When orthorhombic TaHf2O6Br (No. 63) is calculated with HSE06, the calculated energy gap is 2.6 eV.
When hexagonal Al3Ag2PdY3 (No. 189) is calculated with r²SCAN, the heat of formation is -0.6 eV/atom.
When monoclinic Cu2O5As (No. 12) is calculated with r²SCAN, the magnetic moment per atom is 0.0 μB per atom.
When tetragonal ScBa3Se4F (No. 140) is calculated with r²SCAN, the volume is 30 Å3/atom.
When B19′ PdTi is calculated with PBEsol, the magnetic moment per atom is 0.0 μB per atom.
When orthorhombic CrV2BC2 (No. 63) is calculated with PBEsol, the PBEsol (∂P/∂T)_V at room temperature is 5.39 MPa/K.
When cubic GaLuF6 (No. 225) is calculated with r²SCAN0, the calculated energy gap is 10.2 eV.
We ran r²SCAN+rVV10 on Rb4HgAs2 (R-3m) and found that its bulk modulus K is 16 GPa.